First-principles data

Compound  Space group  Theory  Result
tetragonal AlRu10Nb5B4  P4/m, no. 83  DFT (r2SCAN)  interband ε2 (0.5 eV) 30; interband ε2 (0.75 eV) 13; interband ε2 (1 eV) 11; interband ε2 (1.25 eV) 16; interband ε2 (1.5 eV) 23; interband ε2 (2 eV) 29
HfNiB4  Pbam  DFT (r2SCAN)  interband ε2 (3 eV) 10; interband ε2 (5 eV) 10
hexagonal Hf2YB6  P6/mmm, no. 191  DFT (r2SCAN)  interband ε2 (3 eV) 14; interband ε2 (5 eV) 7.7
cubic NiSrGe  P213, no. 198  DFT (r2SCAN)  interband ε2 (0.5 eV) 31; interband ε2 (0.75 eV) 38; interband ε2 (1 eV) 33; interband ε2 (1.25 eV) 20; interband ε2 (1.5 eV) 20; interband ε2 (2 eV) 19
HfZrBiP  P63mc  DFT (r2SCAN)  interband ε2 (0.5 eV) 54; interband ε2 (0.75 eV) 44; interband ε2 (1 eV) 33; interband ε2 (1.25 eV) 27; interband ε2 (1.5 eV) 22; interband ε2 (2 eV) 17
tetragonal GaCu2Y3  P4/mmm, no. 123  DFT (r2SCAN)  interband ε2 (0.5 eV) 77; interband ε2 (0.75 eV) 43; interband ε2 (1 eV) 21; interband ε2 (1.25 eV) 19; interband ε2 (1.5 eV) 20; interband ε2 (2 eV) 15
tetragonal Al5RuHf  P4/mmm, no. 123  DFT (r2SCAN)  interband ε2 (3 eV) 12; interband ε2 (5 eV) 10
hexagonal SnCuTm  P63/mmc, no. 194  DFT (r2SCAN)  interband ε2 (3 eV) 10; interband ε2 (5 eV) 9.6
cubic Pd4AgTe8  F-43m, no. 216  r²SCAN+rVV10  interband ε2 (3 eV) 9.2; interband ε2 (5 eV) 3.8
tetragonal Sn4AuNi3La2  P-4m2, no. 115  DFT (r2SCAN)  interband ε2 (3 eV) 10; interband ε2 (5 eV) 8.2
monoclinic RhY2GeSi  C2/m, no. 12  DFT (r2SCAN)  interband ε2 (3 eV) 11; interband ε2 (5 eV) 8.9
NbRuRhGa  F-43m  DFT (r2SCAN)  interband ε2 (0.5 eV) 40; interband ε2 (0.75 eV) 26; interband ε2 (1 eV) 16; interband ε2 (1.25 eV) 11; interband ε2 (1.5 eV) 13; interband ε2 (2 eV) 21
fluorite-type iron disilicide  -  DFT (r2SCAN)  interband ε2 (3 eV) 5.6; interband ε2 (5 eV) 8.8
monoclinic Hf2Sc  C2/c, no. 15  DFT (r2SCAN)  interband ε2 (0.5 eV) 48; interband ε2 (0.75 eV) 35; interband ε2 (1 eV) 39; interband ε2 (1.25 eV) 28; interband ε2 (1.5 eV) 22; interband ε2 (2 eV) 20
Ag6ZnAl5  C2/m  DFT (r2SCAN)  interband ε2 (3 eV) 10; interband ε2 (5 eV) 3.6
orthorhombic AlPd2Y2  Immm, no. 71  DFT (r2SCAN)  interband ε2 (0.5 eV) 62; interband ε2 (0.75 eV) 38; interband ε2 (1 eV) 38; interband ε2 (1.25 eV) 28; interband ε2 (1.5 eV) 21; interband ε2 (2 eV) 11
tetragonal In3PdRh2  P4/mmm, no. 123  DFT (r2SCAN)  interband ε2 (3 eV) 9.4; interband ε2 (5 eV) 9.0
orthorhombic Zn5PdSr2  Cmcm, no. 63  DFT (r2SCAN)  interband ε2 (3 eV) 7.1; interband ε2 (5 eV) 3.4
Ba5InGa5  P-6m2  DFT (r2SCAN)  interband ε2 (0.5 eV) 18; interband ε2 (0.75 eV) 29; interband ε2 (1 eV) 29; interband ε2 (1.25 eV) 24; interband ε2 (1.5 eV) 21; interband ε2 (2 eV) 18
Mn2AuS4  Fd-3m  DFT (r2SCAN)  interband ε2 (0.5 eV) 42; interband ε2 (0.75 eV) 24; interband ε2 (1 eV) 19; interband ε2 (1.25 eV) 14; interband ε2 (1.5 eV) 11; interband ε2 (2 eV) 8.7
monoclinic ZnAuNi  Cm, no. 8  DFT (r2SCAN)  interband ε2 (0.5 eV) 59; interband ε2 (0.75 eV) 56; interband ε2 (1 eV) 49; interband ε2 (1.25 eV) 31; interband ε2 (1.5 eV) 24; interband ε2 (2 eV) 18
tetragonal BiAu3Ba4  I4/mmm, no. 139  DFT (r2SCAN)  interband ε2 (0.5 eV) 19; interband ε2 (0.75 eV) 11; interband ε2 (1 eV) 8.9; interband ε2 (1.25 eV) 13; interband ε2 (1.5 eV) 14; interband ε2 (2 eV) 14
Sr2MgGa3Al4  P-4m2  DFT (r2SCAN)  interband ε2 (0.5 eV) 38; interband ε2 (0.75 eV) 33; interband ε2 (1 eV) 24; interband ε2 (1.25 eV) 25; interband ε2 (1.5 eV) 23; interband ε2 (2 eV) 32
La2PdSn3  Pmm2  DFT (r2SCAN)  interband ε2 (0.5 eV) 37; interband ε2 (0.75 eV) 35; interband ε2 (1 eV) 28; interband ε2 (1.25 eV) 33; interband ε2 (1.5 eV) 25; interband ε2 (2 eV) 19